Calculated properties

Task: estimate the DFT (r2SCAN) result for a regular Zr-O bond near the interface of orthorhombic Hf0.5Zr0.5O2(100) on amorphous SiO2 (0.6 Å into the orthorhombic Hf0.5Zr0.5O2 from interface 1, total charge 0, reaction: Zr-O + H2O → Zr-OH + H-O) (remark: one path at one site in one model; not checked against measurements).
Answer: ΔEIS vs. neutral site + H2O(g) -0.05 eV and FS energy referenced to the separated reactants, neutral site and gas-phase H2O -0.42 eV

Task: estimate the hybrid DFT (HSE06) result for a regular Ge-Ge bond near the GeO2/Ge(001) interface (model 2) (0.0 Å into the Ge from interface 1, total charge 0, reaction: Ge-Ge + H2O → Ge-OH + H-Ge) (remark: one path at one site in one model; the bonds that change differ from those named; not checked against measurements).
Answer: ΔEIS vs. neutral site + H2O(g) 0.03 eV, ΔETS vs. neutral site + H2O(g) 1.89 eV and FS energy referenced to the separated reactants, neutral site and gas-phase H2O 0.81 eV